Calculated properties

| Crystal | Space group | Functional | Formation energy [eV/atom] |
|---|---|---|---|
| BiAl3O6 | Cm | GGA-PBE | -2.33 |